First-principles data

We ran PBEsol on Si substituting for As (SiAs) in InAl2P2As [P63mc] (1 in 8) (remark: doubtful: the moment doesn't fit the electron count, so bands are partly filled on this k-mesh) and found that its net spin moment of the cell is 0.517 μB and its largest spin moment on one atom is 0.102 μB.